- CHC(CF$_3$)O(a) → CC(CF$_3$)O(a) + H(a) on the Rh(211) facet: optB88-vdW//rev-vdW-DF2 (remark: not checked against measurements) Δ$_r$E for separately adsorbed species -0.54 eV
- SiHCH2CHCH2* -> SiCH2CHCH2* + H* on PtSi(011) with Si termination, in the b < a < c setting: rev-vdW-DF2 (remark: not checked against measurements) Δ$_r$E for separately adsorbed species -0.26 eV
- Ru(0001) with 4.0 F/nm² on the terrace, etch step *RuOF2 + *F → RuOF3(g) (the Ru is an adatom, and takes F from the terrace), surface area of 1.01 nm² per cell: rev-vdW-DF2//r²SCAN+rVV10 (remark: not checked against measurements) reaction energy to the adsorbed product in its most stable configuration found 0.25 eV
- the reaction Al(N(CH3)2)I* → AlI* + N(CH3)2* on Al-terminated Al3Ti(110): r²SCAN+rVV10//rev-vdW-DF2 (remark: this method puts whole depositions too far uphill) Δ$_r$E for separately adsorbed species 0.49 eV
- Si0.5Ge0.5(100)-(2×1), with one H on each dimer atom, etch step (*Si)SiH3 + *Ge-H → *Si + *Ge + SiH4(g) (SiH4 leaving, with a neighbour's H; once the site has reacted with 2 H2), at the Si that starts bonded to H at 1.48, H at 1.48, H at 1.49 and Si at 2.35 Å, whose 2.35 Å bond breaks, 1.22 nm² cell: RPBE//r²SCAN+rVV10 (remark: r2SCAN+rVV10 missed its lab check on desorption; may include the relief of strain in an etched pit; one random arrangement of the alloy) ΔE$_{rxn}$ (to separated products) 0.41 eV, E$_{des}$ of the gaseous product -0.17 eV
- Al(C$_2$H$_5$)$_3$I(a) → Al(C$_2$H$_5$)$_2$I(a) + C$_2$H$_5$(a), θ-CuAl$_2$(001), Al termination: RPBE//rev-vdW-DF2 (remark: this method puts whole depositions too far uphill) Δ$_r$E for separately adsorbed species -0.49 eV
- pristine Cu(111), reaction Hf(NEtMe)4 → C12H31HfN4* + H* (by C-H scission; Hf(NEtMe)4 = tetrakis(ethylmethylamido)hafnium) at a full inhibitor layer of acetic acid (bound by AcOH → C2H3O2* + ½ H2; 6.7 per nm²), A = 1.48 nm² per cell: r²SCAN+rVV10 (remark: not checked against measurements; a product has no bond to the surface, and might desorb; the inhibitors move aside, over an unknown barrier) ΔE, separated reactants → adsorbed products 1.11 eV
- surface reaction Al(CH$_3$CH(CH$_2$)CH$_3$)Cl$_2$(ads) → Al(CH$_3$CH(CH$_2$)CH$_3$)Cl(ads) + Cl(ads) on aluminum-terminated RuAl(100): RPBE//rev-vdW-DF2 (remark: this method puts whole depositions too far uphill) Δ$_r$E for separately adsorbed species 0.31 eV
- amorphous HfO$_2$ surface with an OH density of 6.7 nm⁻², reaction iPrOH → OiPr* + H* (by O-H scission; iPrOH = isopropanol), A = 1.19 nm² per cell: optB88-vdW//r²SCAN+rVV10 (remark: not checked against measurements; one patch of a glass that a learned potential made) ΔE, separated reactants → adsorbed products -1.08 eV
- amorphous Al2O3 with 7.2 OH per nm², reaction O-H* + MoO2Cl2 → O-MoO2Cl* + HCl at a full inhibitor layer of 1,2,4-triazole (bound by triazole + OH* → C2H2N3* + H2O; 2.7 per nm²), 1.11 nm² cell: HSE06-D3(BJ)//r²SCAN+rVV10 (remark: not checked against measurements; one patch of a glass that a learned potential made; the slab has a lower form) ΔE, separated reactants → adsorbed products -0.64 eV, overall energy change of reaction from isolated reactants to isolated products -0.24 eV
- the reaction SiClF3* → SiClF2* + F* on Si/Ti-terminated C54-TiSi2(131) (axes a < b < c): RPBE//rev-vdW-DF2 (remark: not checked against measurements) Δ$_r$E for separately adsorbed species -1.51 eV
- SiCl$_2$OH* → SiClOH* + Cl* on the Mo/Si-terminated (110) surface of tetragonal MoSi$_2$: optB88-vdW//rev-vdW-DF2 (remark: not checked against measurements) Δ$_r$E for separately adsorbed species -0.10 eV
- pristine W(110), reaction Mo(CO)6 → Mo(CO)5* + CO* at a full inhibitor layer of pyrrole (bound by pyrrole → C4H4N* + ½ H2; 4.7 per nm²), less one molecule per cell,, A = 1.48 nm² per cell: optB88-vdW//r²SCAN+rVV10 (remark: not checked against measurements) ΔE, separated reactants → adsorbed products -1.46 eV
- hydroxylated α-cristobalite SiO$_2$(101) surface with a single-silanol density of 4.9 OH/nm², etch step F2(g) → F (near the surface, with no covalent bond to it) + F (on the site's own Si), with none of the surface's bonds parted, where F isn't free, but shares its unpaired electron with O, 2.1 Å away (the first reaction of F2 near the Si-O back bond of (*O)3SiF), surface area of 1.63 nm² per cell: rev-vdW-DF2//r²SCAN+rVV10 (remark: not checked against measurements; its electronic state is in doubt) reaction energy with the separated reactants as the zero of energy 0.52 eV
- Ta(CH$_3$)$_3$Cl$_2$* + Si* → Ta(CH$_3$)$_3$Cl* + SiCl* on Si-terminated TaSi$_2$(10-12): optB88-vdW//rev-vdW-DF2 (remark: this method puts whole depositions too far uphill) Δ$_r$E for separately adsorbed species 0.05 eV
- Si(100)-(2×1), with one H on each dimer atom, reaction Si-H* + Si3H8 → Si-SiH(SiH3)2* + H2, 1.18 nm² cell: HSE06-D3(BJ)//r²SCAN+rVV10 (remark: not checked against measurements) ΔE, separated reactants → adsorbed products -0.80 eV, overall energy change of reaction from isolated reactants to isolated products -0.71 eV, gaseous product desorption energy 0.09 eV
- TiN(111), with a full layer of O in the places of the next N, and H on one O in three, reaction O-H* + AlMe3 → O-AlMe2* + CH4 (AlMe3 = trimethylaluminium), 0.93 nm² cell: RPBE//r²SCAN+rVV10 (remark: not checked against measurements) ΔE, separated reactants → adsorbed products -1.07 eV, overall energy change of reaction from isolated reactants to isolated products -1.30 eV, reaction energy between isolated reactants and isolated products, surface annealed -1.62 eV, gaseous product desorption energy -0.23 eV
- reaction dmap* + NH3* → Hdmap* + NH2* on Ni(111), Hdmap: 1-dimethylamino-2-propanol, dmap: 1-dimethylamino-2-propoxide: rev-vdW-DF2 (remark: not checked against measurements) Δ$_r$E for separately adsorbed species 0.86 eV
- surface reaction HI* + O* → OH* + I* on the Mo(110) surface: r²SCAN+rVV10//rev-vdW-DF2 (remark: not checked against measurements) Δ$_r$E for separately adsorbed species -1.49 eV
- reaction Ni(iPr-amd)* + H* → Ni* + HiPr-amd* on Al/Ni-terminated NiAl(110), HiPr-amd: N,N'-diisopropylacetamidine, iPr-amd: N,N'-diisopropylacetamidinate: rev-vdW-DF2 (remark: this method puts whole depositions too far uphill) Δ$_r$E for separately adsorbed species 0.46 eV
- pristine Ir(111) surface, reaction B2H6 → H* + B2H5* (dissociative adsorption), A = 1.02 nm² per surface cell: RPBE//r²SCAN+rVV10 (remark: not checked against measurements; other bonds change too) reaction energy with the separated reactants as the zero of energy, to the product -1.64 eV
- MoO$_2$(NH$_3$)Br* → MoO$_2$(NH$_2$)Br* + H* on the Mo/N-terminated β-Mo$_2$N(001) surface: RPBE//rev-vdW-DF2 (remark: this method puts whole depositions too far uphill) Δ$_r$E for separately adsorbed species -0.82 eV
- bare Co(0001), reaction Ru(tmm)(CO)3 → Ru(tmm)(CO)2* + CO* (Ru(tmm)(CO)3 = tricarbonyl(trimethylenemethane)ruthenium) at a full inhibitor layer of acetylacetone (enol) (bound by Hacac → C5H7O2* + ½ H2; 2.7 per nm²), 1.47 nm² cell: optB88-vdW//r²SCAN+rVV10 (remark: not checked against measurements; the inhibitors move aside, over an unknown barrier) ΔE, separated reactants → adsorbed products -0.22 eV
- the reaction SiF2I2* → SiF2I* + I* on Ni/Si-terminated NiSi(111): r²SCAN+rVV10//rev-vdW-DF2 (remark: not checked against measurements) Δ$_r$E for separately adsorbed species -1.85 eV